We ran rev-vdW-DF2//PBE0-D3(BJ) on the gas-phase reaction Ta((CH3)3CN)(N(CH3)2)3 → Ta((CH3)3CN)(N(CH3)2)2 + N(CH3)2 (remark: not checked against measurements) and found that its reaction enthalpy at 298 K is 370.6 kJ/mol.
When a C atom (in C2H6N; bonded to 3 H and N; one of 2 alike) of the adsorbed product of the step SiMe3(NMe2) → SiMe3* + NMe2* on clean rutile TiO2(110) surface (adsorption density 0.87 nm⁻²) is calculated with r2SCAN+rVV10 (remark: the product may have lower forms), the shortest C-H bond distance is 1.09 Å, the C-H bond length (max) is 1.10 Å, the length of the C–N bond is 1.45 Å and the vertical position with respect to the top non-H surface atom prior to adsorption is 1.7 Å.